Q: What does r2SCAN+U+rVV10 give for CsErMnCl$_{6}$ (P312)?
A: The cesium 5p occupation number per atom is 6.0, the mean energy of the filled cesium 5p states measured from the valence band edge is -6.53 eV, the erbium 5d occupation number per atom is 1.7, the manganese 3d occupation number per atom is 5.2, the mean energy of the filled manganese 3d states measured from the valence band edge is -2.53 eV and the chlorine 3p occupation number per atom is 5.6.

Q: What does r2SCAN give for Sr$_{3}$CaMn$_{2}$O$_{5}$S$_{2}$ (I$\bar{4}$m2)?
A: The effective mass of electrons is 0.91 mₑ.

Task: estimate the r2SCAN result for Zr$_{4}$TaIn$_{3}$ (I4/mmm).
Answer: average interband ε₂ between 800 and 2500 nm 37

Task: estimate the r2SCAN result for SrMg$_{22}$Ga$_{6}$ (Fm$\bar{3}$m).
Answer: CIELAB lightness L* 89, CIE a* -1, b* -1 and C*$_{ab}$ 2

Q: What does r2SCAN give for TiPdSb (F$\bar{4}$3m)?
A: The formation enthalpy is -0.56 eV per atom.

Task: estimate the r2SCAN result for Ti$_{3}$Ge (Cmcm).
Answer: log-log slope of magnetic moment versus volume 11.8 and bulk modulus (K) 125 GPa

Task: estimate the r2SCAN result for Sr$_{3}$Pd$_{4}$Ga$_{4}$ (I$\bar{4}$3m).
Answer: palladium 4d occupation number per atom 9.3, E$_{F}$-referenced center of mass of the occupied Pd 4d partial DOS -3.39 eV, gallium 4s occupation number per atom 1.4, E$_{F}$-referenced center of mass of the occupied Ga 4s partial DOS -6.33 eV, gallium 4p occupation number per atom 2.4 and E$_{F}$-referenced center of mass of the occupied Ga 4p partial DOS -2.29 eV

Task: estimate the r2SCAN result for the 193Ir Mössbauer spectrum of ZrIrPdSn (F$\bar{4}$3m).
Answer: Ir isomer shift relative to Ir metal 0.41 mm/s and QS(Ir) 0.00 mm/s

Q: What does r2SCAN give for NpIn$_{3}$ (Pm$\bar{3}$m)?
A: The ε$_{2}$ at 3 eV excluding the intraband (Drude) term is 11 and the ε$_{2}$ at 5 eV excluding the intraband (Drude) term is 9.5.

Task: estimate the r2SCAN result for Pd8Cu3Au8 (P-1).
Answer: mean atoms-in-molecules (AIM) basin volume for Pd 15.3 Å³, mean atoms-in-molecules (AIM) basin volume for Cu 11.5 Å³ and mean atoms-in-molecules (AIM) basin volume for Au 17.3 Å³

Task: estimate the HSE06 result for Yb$_{3}$SbI$_{2}$Br (P4/mmm).
Answer: calculated bandgap energy 1.21 eV

Task: estimate the r2SCAN result for Ti$_{2}$Ni$_{2}$IrPdAl$_{2}$ (P$\bar{4}$m2).
Answer: V/N 13.7 Å3/atom

Q: What does r2SCAN give for Er$_{2}$Re$_{3}$Si$_{5}$ (P4/mnc)?
A: The erbium 5d occupation number per atom is 2.3, the E$_{F}$-referenced center of mass of the occupied Er 5d partial DOS is -3.15 eV, the rhenium 5d occupation number per atom is 6.3, the E$_{F}$-referenced center of mass of the occupied Re 5d partial DOS is -2.89 eV, the silicon 3p occupation number per atom is 2.8 and the E$_{F}$-referenced center of mass of the occupied Si 3p partial DOS is -4.20 eV.

Q: What does r2SCAN give for magnesium tetraboride (MgB$_{4}$) (Pnma)?
A: The effective mass of holes in the a direction is 0.13 mₑ, the hole effective mass along [001] is 0.56 mₑ and the hole effective mass along the b axis is 0.72 mₑ.

Task: estimate the r2SCAN+U result for Rb$_{2}$NaMnF$_{6}$ (I4/mmm).
Answer: fully spin-polarised energy range at the top of the valence band 2.10 eV and E$_{CBM}$(opposite spin) − E$_{CBM}$ 2.11 eV

Task: estimate the r2SCAN result for Na$_{3}$ScSi$_{2}$O$_{7}$ (Pnma).
Answer: nearest-neighbour Si–O distance 1.61 Å, nearest-neighbour Sc–O distance 2.06 Å and nearest-neighbour Na–O distance 2.33 Å

Task: estimate the r2SCAN+rVV10 shifted to the HSE06 gap result for YSBr (Pmmn).
Answer: n(0) 2.10, clamped-ion dielectric permittivity ε(∞) 4.42, real refractive index (589 nm) 2.18, birefringence Δn at long wavelengths 0.106, optical birefringence at 589 nm 0.140 and ν$_{d}$ 18

Q: What does r2SCAN give for La$_{2}$YMgC (P4/mmm)?
A: The principal component of the electric field gradient at the lanthanum site is -32.0 ×10²¹ V/m², the La-site field-gradient asymmetry parameter is 0.13, the size of the La NMR quadrupolar coupling C$_{Q}$ is 159 MHz, the highest La NQR frequency is 34.1 MHz, the principal component of the electric field gradient at the yttrium site is -25.9 ×10²¹ V/m² and the Y-site field-gradient asymmetry parameter is 0.00.

Task: estimate the r2SCAN+rVV10 result for C$_{2}$H$_{8}$Cl$_{2}$CuN$_{4}$ (C2/c).
Answer: copper 3d occupation number per atom 9.4, mean energy of the filled copper 3d states measured from the valence band edge -2.01 eV, carbon 2p occupation number per atom 3.1, mean energy of the filled carbon 2p states measured from the valence band edge -5.24 eV, nitrogen 2p occupation number per atom 3.2 and mean energy of the filled nitrogen 2p states measured from the valence band edge -5.53 eV

Q: What does r2SCAN give for ScRh$_{2}$Ge (Cmcm)?
A: The average Bader charge of Sc is 1.61 e, the average Bader charge of Rh is -0.86 e and the average Bader charge of Ge is 0.11 e.

Task: estimate the r2SCAN result for FeCo (Fd$\bar{3}$m).
Answer: ε$_{2}$ at 3 eV excluding the intraband (Drude) term 14 and ε$_{2}$ at 5 eV excluding the intraband (Drude) term 5.6

Q: What does r2SCAN give for SrCa$_{2}$Pd$_{2}$ (C2/c)?
A: The Sr 4d partial density of states at the Fermi level per eV per Sr atom is 0.56, the Ca 3d partial density of states at the Fermi level per eV per Ca atom is 0.39 and the Pd 4d partial density of states at the Fermi level per eV per Pd atom is 0.096.

Task: estimate the r2SCAN+rVV10 result for CsPb$_{2}$F$_{5}$ (I4/mmm).
Answer: m*$_{DOS}$ (electrons) 0.78 mₑ, N$_{C}$ (300 K) 1.7e+19 cm⁻³, energy separation to the next conduction band 0.21 eV, hole effective mass m$_{h}$* 1.0 mₑ, hole DOS mass m$_{dh}$ 2.7 mₑ and effective valence band density of states (300 K) 1.1e+20 cm⁻³

Task: estimate the r2SCAN result for YZrMn$_{4}$Ge$_{4}$ (P4/mmm).
Answer: formation enthalpy -0.48 eV per atom

Q: What does r2SCAN give for Ta$_{4}$MnSi$_{3}$ (I4/mcm)?
A: The Ta 5d partial density of states at the Fermi level per eV per Ta atom is 0.39, the Mn 3d partial density of states at the Fermi level per eV per Mn atom is 0.43 and the Si 3p partial density of states at the Fermi level per eV per Si atom is 0.079.

Task: estimate the r2SCAN+rVV10 result for Cs$_{5}$BiH$_{2}$ (Cmcm).
Answer: formation enthalpy -0.38 eV per atom

Q: What does r2SCAN give for CoGaGe$_{2}$ (Cmcm)?
A: The ε$_{2}$ at 0.5 eV excluding the intraband (Drude) term is 28, the ε$_{2}$ at 0.75 eV excluding the intraband (Drude) term is 27, the ε$_{2}$ at 1 eV excluding the intraband (Drude) term is 30, the ε$_{2}$ at 1.25 eV excluding the intraband (Drude) term is 35, the ε$_{2}$ at 1.5 eV excluding the intraband (Drude) term is 37 and the ε$_{2}$ at 2 eV excluding the intraband (Drude) term is 29.

Task: estimate the r2SCAN result for Hf$_{4}$AlC$_{3}$ (P6$_{3}$/mmc).
Answer: C$_{11}$ 394 GPa, C$_{12}$ 82.8 GPa, C$_{13}$ 81.5 GPa, C$_{33}$ 328 GPa and C$_{44}$ 137 GPa

Q: What does r2SCAN+rVV10 give for ScSe5 (Cmcm)?
A: The luminous transmittance T$_{lum}$ for a 10 nm thin film is 42 %, the bandwidth of hyperbolic dispersion is 1.00 eV and the average interband ε₂ between 800 and 2500 nm is 10.

Q: What does r2SCAN+rVV10 give for MgSn$_{2}$Sb$_{2}$ (Cmc2$_{1}$)?
A: The real part of the dielectric constant at a wavelength of 633 nm is -2.8 and the imaginary part of the dielectric constant at a wavelength of 633 nm is 36.

Task: estimate the HSE06 result for Rh2(SO4)3 (R-3).
Answer: calculated lowest direct bandgap 3.66 eV and calculated fundamental gap including spin–orbit effects 3.62 eV

Task: estimate the r2SCAN result for Ti$_{2}$RuIn (P4/mmm).
Answer: wavelength at the reflectance minimum 400 nm and reflectance at the dip 49 %